Calculated properties

Task: estimate the r2SCAN+rVV10 with HSE06 band edges result for the orthorhombic ZrSi(111)/trigonal Se(10$\bar{1}$0) contact (remark: this method failed a lab check: a barrier's change between two metals on one substrate).
Answer: Schottky barrier Φ$_{n}$ 1.35 eV and Schottky barrier Φ$_{p}$ 0.22 eV

Q: What does r2SCAN with HSE06 band edges give for the SrSi/Si(001) interface, with interfacial Al (remark: this method failed its lab check)?
A: The Schottky barrier Φ$_{n}$ is 0.48 eV and the Schottky barrier Φ$_{p}$ is 0.64 eV.